Calculated properties

crystal; space group; functional; result
AgAl3As2Se2; P-4m2; r2SCAN; "mass per unit volume 4.34 g/cm^3; energy relative to competing phases 19 meV atom⁻¹; cohesive energy per atom 3.72 eV atom⁻¹"
Ni3Pt7; C2/m; r2SCAN; calculated band gap E_g 0.00 eV